DFT results

When CsHgTl in C2/m is calculated with DFT-r2SCAN, the average volume per atom is 40.7 A^3/atom.
We ran r²SCAN+U with independent particles and HSE06's gap, where absorption reaches 1 per μm on AlFeO5Ti in Cmc2_1 (gap: HSE06, wavelength: 589, thickness: 500) (remark: by direct transitions alone, 0.21 eV above the indirect gap) and found that its optical absorption edge taken at α = 1 μm⁻¹ is 3.90 eV.
We ran DFT-r2SCAN on the (001) PbSc2Te4 surface in P2/m and found that its ionization potential (IP) is 4.15 eV.
When erbium disilicate in C2/m is calculated with DFT-HSE06, the formation energy from the elements is -3.40 eV/atom.